orthorhombic Ag₄Cd (Immm), in the Ag₄Zn lattice / PET-MAD-S 1.6 (machine-learned potential) (remark: without LO-TO splitting) / ω_max(Γ): 172 cm⁻¹
AgZn2InO4 (I-42m), -3% uniaxial strain along [110], other dimensions held / PBEsol (remark: without LO-TO splitting) / ω_max(Γ): 573 cm⁻¹
hexagonal Ti₄C₂PSe (P6̄m2) / MACE-MPA-0 (machine-learned potential) (remark: without LO-TO splitting) / ω_max(Γ): 498 cm⁻¹
trigonal ordered Al₀.₅In₀.₅AgO₂ (P3̄m1) / PBEsol (remark: without LO-TO splitting) / ω_max(Γ): 680 cm⁻¹
rhombohedral GaAl₂B₂P₅ (R3m) / PET-MAD-S 1.6 (machine-learned potential) (remark: without LO-TO splitting) / ω_max(Γ): 753 cm⁻¹
orthorhombic HfTiCoNi (Amm2) / r2SCAN (remark: without LO-TO splitting) / ω_max(Γ): 248 cm⁻¹
orthorhombic HfSnO₄ (Pmn2₁) / r2SCAN (remark: without LO-TO splitting) / ω_max(Γ): 691 cm⁻¹
NiCo5 (P2/m) / PET-OMat-S (machine-learned potential) (remark: without LO-TO splitting) / ω_max(Γ): 263 cm⁻¹
orthorhombic K₂ScRuO₆ (Amm2) / MACE-MPA-0 (machine-learned potential) (remark: without LO-TO splitting) / ω_max(Γ): 769 cm⁻¹
tetragonal SrCuGe (I4₁md) / HSEsol (remark: without LO-TO splitting) / ω_max(Γ): 204 cm⁻¹
trigonal Li₆OTe₂ (P3̄m1) / PBEsol (remark: without LO-TO splitting) / ω_max(Γ): 523 cm⁻¹
orthorhombic CaScCuTe₃ (Cmcm) / r2SCAN (remark: without LO-TO splitting) / ω_max(Γ): 233 cm⁻¹
hexagonal TiPtGe (P6₃/mmc) / PBEsol (remark: without LO-TO splitting) / ω_max(Γ): 247 cm⁻¹
WSiC2 (P63mc) / PBEsol (remark: without LO-TO splitting) / ω_max(Γ): 781 cm⁻¹
romarchite (SnO), -1% uniaxial strain parallel to [110] / optB88-vdW (remark: without LO-TO splitting) / ω_max(Γ): 441 cm⁻¹
orthorhombic AlBNP (Pmc2₁) / PET-OMAD-S (machine-learned potential) (remark: without LO-TO splitting) / ω_max(Γ): 857 cm⁻¹